First-principles data

[HSE06 on r²SCAN geometries] InGaZnO4 in a low-density amorphous state at 5.24 g/cm³, O atom (neighbours Ga at 1.83 Å (which has 4 O), Ga at 1.87 Å (3 O), In at 2.34 Å (5 O); 2.72 Å from the defect) at an O vacancy (charge +1; the missing O was bonded to 2 Ga and 1 Zn; nearest metals Ga at 1.8 Å, Zn at 2.1 Å, Ga at 2.7 Å, Zn at 3.1 Å and Zn at 3.6 Å) (remark: not checked against measurements; a learned potential made the glass; this form is never the stable one in HSE06): isotropic hyperfine interaction constant of the ¹⁷O nucleus = -67.1 MHz, principal ¹⁷O HFCC (smallest in magnitude) = -58.0 MHz, principal ¹⁷O hyperfine coupling constant of intermediate magnitude = -58.6 MHz, oxygen-17 principal hyperfine parameter A of largest magnitude = -84.8 MHz